Ge$_{3}$N$_{4}$ (P31c) was studied in LDA, where its calculated electronic band gap equals 2.2 eV. ordered GeS$_{0.5}$Te$_{0.5}$ (Pm) was studied in PBEsol, where its calculated electronic band gap equals 0.2 eV. ordered Ge$_{1.5}$Si$_{1.5}$N$_{4}$ (Imm2) was studied in optB86b-vdW, where its calculated electronic band gap equals 2.1 eV. Within GW (G0W0 from PBEsol), tetragonal TiBaO$_{3}$ (biaxially strained by +2.4% in the (110) plane, cell otherwise fixed) is found to have a calculated electronic band gap of 3.4 eV. Experimentally, unstrained TiBaO3 (perovskite, P4mm) has a band gap of 3.3 eV (approximate).